| crystal | case | theory | remark | result |
|---|---|---|---|---|
| HfO<sub>2</sub> | O primary knock-on atom (PKA), monoclinic baddeleyite lattice (a < b < c, β = 99°), single 24.8 eV recoil of an atom with 3-fold Hf coordination, simulation box of 192 atoms at 0 K, initial velocity roughly 3° from [001] and 69° from the vector to a bonded neighbor, along a line passing 1.0 Å from the O atom 2.6 Å in front | RPBE on r2SCAN geometries | not checked against measurements | stored energy E<sub>stored</sub> of the displacement damage after structural relaxation 4.96 eV |
| InGaZnO4 | recoiling O atom, layered, Ga/Zn-ordered structure, axes b < a < c, bonded to 2 Ga and 2 Zn, 182-atom cell at 0 K, kicked along [0.54 1 0.46], 52° from pointing at a bonded neighbour, on a line that passes 1.1 Å from the In atom 4.6 Å ahead | r2SCAN molecular dynamics | not checked against measurements | excess energy of the relaxed damaged cell over the undamaged cell following a recoil of 14.3 eV 5.73 eV |
| BN | recoiling B atom, hexagonal BN structure, bonded to 3 N, 192-atom cell at 0 K, at r2SCAN+rVV10's lattice, kicked along [0.37 -1 0.63 0.62], 58° from pointing at a bonded neighbour, on a line that passes 0.6 Å from the N atom 4.1 Å ahead, one trajectory after a recoil of 39.1 eV | RPBE on r2SCAN geometries | not checked against measurements; run without spin, though a magnetic state lies lower | stored energy E<sub>stored</sub> of the displacement damage after structural relaxation 15.18 eV |